DFT results

Within MN15-L, ScGaAlN3 [I4mm, no. 107] (uniaxially strained by +0.8% along [001]) is found to have a computed Eg of 1.45 eV.

Al3NP2 [Imm2] (at 5 GPa) was studied in hybrid DFT (HSE06), where its computed Eg equals 0.90 eV.

Within HSE03, Zr3In [P63/mmc, no. 194] (keeping the Ti3In lattice) is found to have a computed Eg of 0.00 eV.

Pb5SnS6 [C2/m, no. 12] was studied in ωB97X, where its computed Eg equals 4.53 eV.

Within vdW-DF3-opt1, V3Cu2 [I4/mmm, no. 139] (pressurized to 3 GPa) is found to have a computed Eg of 0.00 eV.

AgNaSn2Cl6 [R3, no. 146] was studied in N12-SX, where its computed Eg equals 4.36 eV.

Within RS-DDH, CsAuCdSe2 [Cmme] (-0.75% biaxial strain in the (001) plane) is found to have a computed Eg of 3.04 eV.

Within HISS+SOC, Sb3GaS4Te2 [Cm, no. 8] is found to have a computed Eg of 1.13 eV.

Within hybrid DFT (HSE06), CaNiF6 [R-3] (+3% uniaxial strain along [1-100]) is found to have a computed Eg of 4.33 eV.

Within DD-r²SCANH, SiCl4 [I-42m, no. 121] is found to have a computed Eg of 9.78 eV.

B19 VPt was studied in hybrid DFT (HSE06), where its computed Eg equals 0.00 eV.

InGeTe3 [P-31m, no. 162] was studied in r²SCAN+D3(BJ), where its computed Eg equals 0.77 eV.